DFT results

crystal	case	theory	remark	Zn–C interatomic distance (4 closest C neighbours) [Å]	Zn–C stretching force constant for the 4 nearest C neighbors [eV/Å²]
zinc blende SiC	zinc atom occupying a silicon lattice site, defect charge of -2	PBEsol	-	2.02	6.4
diamond (C)	substitutional zinc impurity, charge state +1, 3 unpaired electrons	PBEsol	its small supercell probably lowers the symmetry; from a small supercell, whose images affect the defect strongly	1.81	19.0